crystal  symmetry  case  functional  substitution energy E_sub [eV]
Ca-Cu compound Ca₃Cu₄  R3̄, rhombohedral  gold-for-copper substitution (site 1 of 3), substitution level 1/16  r2SCAN  -1.56